Computed values

| Formula | Symmetry | System | measured | Method | Remark | Result |
|---|---|---|---|---|---|---|
| hexagonal Pd6GeSi2 | No. 174 | -2.25% uniaxial strain along [0001] | - | DFT (PBE) | - | mean density of states in a window of roughly ±0.2 eV centred on EF 0.220 states/eV per atom; strain energy per atom 1.521 meV/atom; uniaxial stress σ (positive in tension) -1.226 GPa |
| tetragonal Pb2SbBr | No. 123 | on the lattice of Pb2SbCl | - | DFT (PBE) | - | mean density of states in a window of roughly ±0.2 eV centred on EF 0.254 states/eV per atom |
| MoAsI | R3m | -1% uniaxial strain along [1-100] | - | PBE+D3(BJ) | - | mean density of states in a window of roughly ±0.2 eV centred on EF 0.237 states/eV per atom; average vF 3.538 10⁵ m/s; strain energy per atom 0.948 meV/atom; uniaxial stress σ (positive in tension) -1.374 GPa |
| orthorhombic PtNi3 | No. 47 | +1.6% uniaxial strain along [010] | - | DFT (PBE) | - | mean density of states in a window of roughly ±0.2 eV centred on EF 1.548 states/eV per atom; spin polarisation near the Fermi level -69.73 %; maximum local spin moment 0.674 μ_B |
| orthorhombic HfMoP2 | No. 44 | -1.6% uniaxial strain along [001] | - | DFT (PBEsol) | - | mean density of states in a window of roughly ±0.2 eV centred on EF 0.186 states/eV per atom; average vF 3.050 10⁵ m/s; strain energy per atom 2.393 meV/atom; uniaxial stress σ (positive in tension) -3.136 GPa |
| Hg2SSe | R-3m | - | - | DFT (LDA) | - | mean density of states in a window of roughly ±0.2 eV centred on EF 0.532 states/eV per atom; average vF 5.408 10⁵ m/s |
| Ti2MnFe | P4/mmm | +2.25% biaxial strain in the (001) plane | - | DFT (PBE) | - | mean density of states in a window of roughly ±0.2 eV centred on EF 0.634 states/eV per atom; average vF 3.805 10⁵ m/s; spin polarisation near the Fermi level -51.32 %; maximum local spin moment 0.799 μ_B; strain energy per atom 15.40 meV/atom; mean in-plane stress σ∥ (positive = tensile) 8.051 GPa |
| B1 zirconium(III) nitride | - | - | - | LDA (VWN) | - | mean density of states in a window of roughly ±0.2 eV centred on EF 0.324 states/eV per atom; average vF 10.41 10⁵ m/s |
| fcc nickel | - | - | shear modulus 80 GPa, Young's modulus 199.5 GPa (fcc), C12 147.3 GPa (single crystal, 293 K, adiabatic) | DFT (PBE) | - | mean density of states in a window of roughly ±0.2 eV centred on EF 1.673 states/eV per atom; average vF 2.822 10⁵ m/s; spin polarisation near the Fermi level -78.99 %; shear modulus (VRH average) 96.21 GPa; Young's modulus (Voigt–Reuss–Hill average) 249.0 GPa; C12 161.4 GPa |
| orthorhombic TaTiSi2 | No. 65 | - | - | DFT (PBEsol) | - | mean density of states in a window of roughly ±0.2 eV centred on EF 0.544 states/eV per atom |
| TiReS2Se2 | P3m1 | on the lattice of SnReS2Se2 | - | DFT (LDA) | - | mean density of states in a window of roughly ±0.2 eV centred on EF 0.742 states/eV per atom; maximum local spin moment 0.000 μ_B |
| simple cubic elemental antimony | - | - | - | DFT (r2SCAN) | doubtful | mean density of states in a window of roughly ±0.2 eV centred on EF 0.453 states/eV per atom |